La6Al2GeS14 (P3) was studied in r²SCAN, where its ordinary refractive index equals 2.518 and its nc equals 2.473.
Sr2NiMoO6 (Fm-3m) was studied in r2SCAN+U, where its nearest-neighbour bond length d(Mo–O) equals 1.91 Å, its nearest-neighbour bond length d(Ni–O) equals 2.03 Å and its nearest-neighbour bond length d(Sr–O) equals 2.79 Å.